DFT (r2SCAN) gives orthorhombic Dy2O2Te (#62) (non-spin-polarized) a formation energy from the elements of -3.31 eV atom⁻¹. In experiments on RuO4 (phase not stated), the formation enthalpy is -239.3 kJ/mol. r2SCAN+rVV10 predicts that cubic RuO4 (#217) (non-spin-polarized) has a formation energy from the elements of -0.66 eV atom⁻¹. DFT (r2SCAN) predicts that IrBeAl (P4/nmm) has a calculated VBM–CBM gap of 0.00 eV. DFT (r2SCAN) gives hexagonal LiCdBO3 (#174) an electronic dielectric constant of 3.15, a min. optical phonon freq. (Γ point) of 49 cm-1 and a highest Γ-point phonon frequency including LO–TO splitting of 1359 cm-1.